{"compound": "monoclinic Ga₂O₃", "system": "Al_Ga-V_O associate, on the Ga site with 6 O neighbours at a mean 2.00 Å and the O site with 4 Ga neighbours at a mean 2.01 Å, net spin 0 μB at charge +2 and 1 μB at charge +1, in a metastable form at charge +1", "method": "HISS", "remark": "one charge is never the lowest (negative U); it has rearranged away from the named sites; the pair isn't bound at some charges; the host also self-traps holes; such values missed their lab check", "vertical emission energy if radiative (hole capture at charge +1) [eV]": 3.45}
{"compound": "monoclinic HfO₂", "space_group": "P2₁/c", "system": "Sc_Hf-V_O associate, on the O site with 3 Hf neighbours at a mean 2.08 Å, net spin 0 μB at charge +1 and 1 μB at charge 0, in a metastable form at charge 0", "method": "HSE06 hybrid DFT", "remark": "such energies were too low in their lab check", "vertical emission energy if radiative (electron capture at charge +1) [eV]": 0.37, "vertical photoionization energy (electron release from charge 0) [eV]": 2.91}
{"compound": "HfZrO4", "space_group": "Pc", "system": "W on Hf's site next to interstitial H, net spin 1 μB at charge 0 and 2 μB at charge -1, in a metastable form at charge -1", "method": "DD-r2SCAN", "remark": "such values missed their lab check", "vertical emission energy if radiative (electron capture at charge 0) [eV]": 0.13, "vertical photoionization energy (electron release from charge -1) [eV]": 3.30}